DFT results

- Ga on Si's site near the interface of Si3N4 on the polar faces of GaN, 5.6 Å into the amorphous Si3N4 from interface 1, the Ga face, (0001), of GaN against Si3N4, at a site bonded to 4 N: r2SCAN (remark: one site in one model; a metastable level in HSE06; the same calculation in HSE06 missed its lab check) thermodynamic charge transition level ε(0/-1) referenced to the GaN valence band maximum 1.02 eV
- surface-hydroxylated α-Al2O3(0001) with bridge-bonded OH at an areal density of 15.3 nm⁻², band of the antisymmetric C-H stretch of CH3 bonded to Si (the higher in wavenumber of 2 such; 2 modes per cell) at the reacting site after the step O-H* + O-SiMe2(NMe2)* → (O)2SiMe2* + HNMe2 (earlier: SiMe2(NMe2)2 binds at O-H and loses NMe2 as HNMe2), slab model with a cell area of 1.4 nm²: r2SCAN+rVV10 (remark: such values missed their lab check in r2SCAN+rVV10; the product may have lower forms) harmonic band position averaged over modes with intensities as weights 3131 cm-1, anharmonic wavenumber estimated from a Morse potential 3004 cm-1, harmonic frequency with H replaced by D 2314 cm-1